δ′-Ti2N in I41/amd, neutral N vacancy, 30-atom cell, Ti-rich by MACE-MPA-0 (machine-learned potential) => formation energy 0.26 eV
Ga₂AlAs₃ in P3m1, neutral interstitial lithium (Liᵢ), 36 atoms per supercell, pure elements as reference by DFT-PBE (remark: doubtful) => formation energy 0.17 eV
ZrNbO4 in P-4m2, neutral Zr vacancy, 24-atom cell, from the pure elements by DFT-PBE => formation energy 4.10 eV
barium zirconate (BaZrO₃) in I4/mcm, neutral zirconium vacancy (V_Zr), 30 atoms per supercell, pure elements as reference by DFT-PBE => formation energy 16.09 eV
TiNbGe4 in F222, neutral Nb vacancy, 36-atom cell, from the pure elements by SevenNet-l3i5 (machine-learned potential) => formation energy 2.58 eV
Si₄CGe₃ in Cm, neutral interstitial copper (Cuᵢ), 32 atoms per supercell, pure elements as reference by DFT-r2SCAN => formation energy 0.54 eV
Ta3VO10 in Amm2, neutral O vacancy (site 5 of 6), 28-atom cell, from the pure elements by WC (remark: doubtful: it includes the strain energy of another functional's geometry) => formation energy 4.64 eV
CdHgS₂ in R3m, neutral sulfur vacancy (V_S) (next to 1 Cd and 3 Hg), 28 atoms per supercell, pure elements as reference by DFT-r2SCAN => formation energy 1.81 eV
Ti₃Ta₃Al₂C₄ in P-3m1, neutral carbon vacancy (V_C) (site 1 of 2), 48 atoms per supercell, pure elements as reference by DFT-r2SCAN (remark: doubtful) => formation energy 2.83 eV
InAl₅N₆ in P3m1, neutral aluminum-on-indium antisite defect (Al_In), 48 atoms per supercell, pure elements as reference by DFT-PBEsol => formation energy -3.75 eV
beta-beryllium oxide, neutral beryllium vacancy (V_Be), supercell of 32 atoms, under oxygen-rich conditions by DFT-PBEsol => formation energy 3.27 eV
GaAlPN in Pmm2, neutral gallium-on-aluminum antisite defect (Ga_Al), 32 atoms per supercell, pure elements as reference by RPBE (remark: doubtful: it includes the strain energy of another functional's geometry) => formation energy 1.12 eV